Calculated properties

B3LYP-D4/C-PCM gives the first transition state encountered when HF and H₃O⁺ jointly cleave the Sc-O bond of ScCl₂(H₂O)-OSc(OH)₂(H₂O) (a cluster representing Sc₂O₃) in aqueous solution (3 further explicit waters, etchant at 1 mol/L, its parts already together, a path on which the metal first binds the new group; at this point: Sc-F forms) a Sc–O distance to the leaving group of 2.086 angstrom, a modulus of the imaginary frequency ωi of 125 cm⁻¹, a forming Sc–F bond distance of 2.687 angstrom and a ∠(forming bond, bond to LG) of 80 degrees.